Simulation summary

- GaNiTa [P$\bar{6}$m2]: MACE-MPA-0 (machine-learned potential) formation energy -0.30 eV/atom
- In$_{4}$NSb$_{3}$ [P$\bar{4}$3m]: GGA-PBEsol formation energy 0.14 eV/atom
- ScNbIn [I4mm]: HSE formation energy -0.09 eV/atom
- Al$_{2}$Cu$_{4}$HfSr [P$\bar{6}$m2]: GGA-PBEsol formation energy -0.22 eV/atom